DFT results

| formula | theory | remark | κ$_{AF}$ at 100 K [W m-1 K-1] | κ$_{AF}$ at 150 K [W m-1 K-1] | κ$_{AF}$ at 200 K [W m-1 K-1] | κ$_{AF}$ at 250 K [W m-1 K-1] | κ$_{AF}$ at 400 K [W m-1 K-1] | κ$_{AF}$ at 500 K [W m-1 K-1] |
|---|---|---|---|---|---|---|---|---|
| amorphous Si:H (43 at.% H, mass density 1.769 g cm⁻³) | r2SCAN+rVV10 | a learned potential made the glass; this method failed its lab check; its conductivities tend to be low | 0.261 | 0.327 | 0.370 | 0.399 | 0.442 | 0.455 |